Crystal  Symmetry  Case  Functional  Remark  Principal component of A(¹⁷O) with the smallest absolute value [MHz]  Intermediate-magnitude principal value of the ¹⁷O hyperfine tensor [MHz]  ¹⁷O A-tensor eigenvalue of largest magnitude [MHz]  Core contribution to the ¹⁷O Fermi contact term [MHz]
beta-Ga2O3  C2/m  Pd on Ga's site, charge 0, spin 1/2, on the Ga site with 6 O at a mean 2.00 Å, about C1 symmetry, nucleus: O with 2 Ga at 1.81 to 1.89 Å and 1 Pd at 2.17 Å, 2.17 Å from the atom with the most spin  hybrid DFT (HSE06)  -  -64.2  -64.2  -143  21.4
rutile SnO2  P42/mnm  Y on Sn's site, charge +1, spin 1, about C2v symmetry, nucleus: O with 2 Sn at 2.04 Å and 1 Y at 2.18 Å, 3.01 Å from the atom with the most spin, mean of 2 alike  hybrid DFT (HSE06)  -  0.33  -1.57  -6.35  2.19
monoclinic hafnium oxide  -  W-Al pair (W_Hf–Al_Hf), charge -2, spin 3/2, about C1 symmetry, nucleus: O with 2 Hf at 2.04 to 2.13 Å and 1 W at 2.16 Å, 2.16 Å from the atom with the most spin  hybrid DFT (HSE06)  -  0.87  2.36  5.12  0.46
cubic yttrium oxide  Ia-3, no. 206  N-F pair (N_O–F_O), charge +1, spin 1/2, about C1 symmetry, nucleus: O with 4 Y at 2.26 to 2.35 Å, 3.02 Å from the atom with the most spin  hybrid DFT (HSE06)  -  -4.57  -4.60  -20.4  4.30
rutile GeO2  P42/mnm  Al on Ge's site next to Ga on Ge's site, charge -1, spin 1/2, about Cs symmetry, nucleus: O with 3 Ge at 1.89 to 1.90 Å, 2.64 Å from the atom with the most spin, mean of 2 alike  hybrid DFT (HSE06)  -  0.92  1.22  -13.4  3.65
wurtzite zinc oxide  P6₃mc, no. 186  Pt substitutional on Zn (Pt_Zn), charge -1, spin 1/2, about Cs symmetry, nucleus: O with 4 Zn at 1.96 to 1.99 Å, 3.09 Å from the atom with the most spin  hybrid DFT (HSE06)  -  -40.5  -40.6  -60.8  4.98
monoclinic ZrO2  P21/c  La on Zr's site next to La on Zr's site, charge -1, spin 1/2, about C1 symmetry, nucleus: O with 3 Zr at 2.05 to 2.18 Å, 2.84 Å from the atom with the most spin  hybrid DFT (HSE06)  this charge is never the stable one  -0.86  -1.04  -15.8  4.02
InGaZnO4  P2/m  W on In's site, Ga and Zn ordered in rows, charge +2, spin 1/2, on the In site with 6 O at a mean 2.19 Å, about Ci symmetry, nucleus: O with 1 Ga at 2.03 Å, 1 W at 2.04 Å and 2 In at 2.29 to 2.30 Å, 2.04 Å from the atom with the most spin, mean of 2 alike  hybrid DFT (HSE06)  sensitive to the k-mesh  2.31  2.82  -9.52  0.90